Calculated properties

Compound & Symmetry & System & Theory & Result \\
\hline
Sr$_{2}$RuNbO$_{6}$ & P4/mmm & +2% uniaxial strain along [001], other dimensions held & PBEsol & average nearest-neighbor distance ⟨d$_{NN}$⟩ 2.142 Å; shortest Ru–neighbor distance in the first coordination shell 2.004 Å; maximum distance from Ru to its first-shell neighbors 2.025 Å \\
InGaAlAs3 & P3m1 & on the lattice of InGaAlSb3 & PBEsol & average nearest-neighbor distance ⟨d$_{NN}$⟩ 2.659 Å; average As-site bond length (4 nearest neighbors) 2.712 Å \\
Nb$_{3}$Mo$_{3}$Co$_{7}$ & R3m & - & PBEsol & mean density of states in a window of roughly ±0.4 eV centred on E$_{F}$ 1.161 states/eV per atom \\
SrPbTi$_{2}$O$_{6}$ & Pmm2 & -2.25% biaxial strain in the (010) plane, other dimensions held & CHGNet 0.3.0 (machine-learned potential) & energy relative to the unstrained structure 8.657 meV atom⁻¹; mean in-plane stress σ$_{∥}$ (positive = tensile) -5.063 GPa \\
cubic perovskite lead zirconium oxide & - & - & SCAN & m$_{e}$* 0.28 mₑ \\
spinel CoNi$_{2}$S$_{4}$ & - & at 4 GPa & PBEsol & volume 14 Å³ per atom \\
MgCdPb2O4 & Pm & - & PW91 & theoretical E$_{gap}$ 2.0 eV \\
ordered Hf$_{0.5}$Zr$_{0.5}$Si & Pmc2$_{1}$ & +0.8% biaxial strain in the (010) plane & PBE & volume 18 Å³ per atom \\